When interstitial C near the interface of SiO2 on 4H-SiC(11-20) (2.5 Å into the amorphous SiO2 from interface 2, bonded to 2 O + 1 Si at charge +2, bonded to 2 O + 1 Si at charge -2) is calculated with TASK (remark: one site in one model; includes a wider rearrangement of the stack; its rebonding leaves an atom further out short of a bond; the same calculation in HSE06 missed its lab check), the effective correlation energy U (charge -1) is 0.32 eV.